Computed values

PBEsol+D3 run on tetragonal Cu2GeAs2 in I-42d finished: formation energy = 0.13 eV per atom
DFT-PBEsol run on ZrTiGe2O8 in I-4, +1.2% biaxial strain in the (001) plane (remark: doubtful) finished: CBM effective mass = 6.63 m_e
B3LYP run on tetragonal Hg4ZnSe2Te3 in I-4m2, constrained to the CdHg4Se2Te3 lattice finished: computed minimum direct band gap = 0.242 eV
DFT-PBEsol run on tetragonal Ga2Ti2Fe in P4/mbm, +1.5% isotropic strain within the (001) plane finished: length of lattice vector a = 6.449 Å, unit cell dimension c = 3.555 Å, ρ = 6.539 g/cm³, mean NN distance = 2.498 Å, distance from gallium to the closest atom in its first coordination shell = 2.481 Å, distance from Ga to its farthest first-shell neighbor = 2.662 Å
PET-OMAD-S (machine-learned potential) run on tetragonal Mo2NbTa3 in I4/mmm, I4/mmm ordering, 67% unlike pairs finished: bulk modulus K = 194 GPa
DFT-HSE06 run on InS in Pnnm finished: CBM effective mass = 0.46 m_e; vs expt.: electron mass 0.4 m_e (orthorhombic)
HSE06+D3(BJ) run on orthorhombic GeCl2F3I in Cmce, at a pressure of 0.5 GPa finished: volume per atom = 22.2 Å3/atom
DFT-PBEsol run on tetragonal DyCd3 in I4/mmm, [110] axis strained uniaxially by -1.2% finished: average DOS within approximately ±0.4 eV of the Fermi level = 1.403 states/eV per atom, strain energy = -16.21 meV/atom, axial stress under uniaxial loading (tensile positive) = -0.316 GPa
DFT-PBEsol run on tetragonal SnCl2F in I4/mmm, at a pressure of 6 GPa (remark: doubtful: the gap is so narrow that the bands may be inverted) finished: hole eff. mass (directional harmonic avg.) = 0.368 m_e
DFT-HSE06 run on TeOCl4 in I4/m, on the lattice of WOCl4 finished: computed bandgap energy = 2.06 eV
DFT (LDA) run on cubic In4V in Im-3m finished: volume per atom = 23.6 Å3/atom
PET-OMAD-S (machine-learned potential) run on monoclinic ZnPbSeTe in Cc (remark: without LO-TO splitting) finished: highest phonon wavenumber at q = 0 (without LO–TO splitting) = 207 cm^-1